[DFT-r2SCAN] Mo13N24 (P-6m2): calculated density = 7.47 g/cm³, energy relative to the most stable decomposition products = 55 meV/atom, E_coh per atom = 5.48 eV atom⁻¹, density of states at the Fermi level = 0.08 per eV per atom